DFT results

PET-OMAD-S (machine-learned potential) predicts that Ti3SiRu4 (Im-3m) has a G_VRH of 128.9 GPa, a Young's modulus E in the Hill approximation of 324.8 GPa, a highest Γ-point phonon frequency of the simulation cell of 311.5 1/cm, a mixing enthalpy with respect to Pm-3m TiRu and Pm-3m SiRu of -77.71 meV per atom, a ν (Hill average) of 0.260 and an aggregate compressional wave velocity V_P of 6.713 km s⁻¹.